Computed values

PBEsol on rescaled r2SCAN geometries gives brittle cleavage along a (111) sheet of Y solutes occupying Rh lattice sites in cubic Rh in Fm-3m (1 Y per 4 primitive in-plane unit cells (planar density 4.0 × 10¹⁴ cm⁻²), electrically neutral cell, fracture plane between layers initially 2.19 Å apart) (remark: not checked against measurements; may be of another magnetic state) a change in rigid work of separation per Y atom relative to the pure crystal of -0.76 eV, a critical stress σc for rigid cleavage, estimated at the r²SCAN peak-stress opening of 31.7 GPa and a peak traction change Δσ_max/σ_max,0 relative to the pure crystal (estimated at the r²SCAN peak opening) of -16.2 %.
r2SCAN+rVV10 on r2SCAN geometries predicts that brittle cleavage along a (100) sheet of Y solutes occupying Cu lattice sites in cubic Cu in Fm-3m (1 Y per 4 primitive in-plane unit cells (planar density 3.92 × 10¹⁴ cm⁻²), electrically neutral cell, fracture plane between layers initially 1.79 Å apart) (remark: not checked against measurements) has a change in rigid work of separation per Y atom relative to the pure crystal of -0.82 eV, a critical stress σc for rigid cleavage, estimated at the r²SCAN peak-stress opening of 20.8 GPa and a peak traction change Δσ_max/σ_max,0 relative to the pure crystal (estimated at the r²SCAN peak opening) of -17.7 %.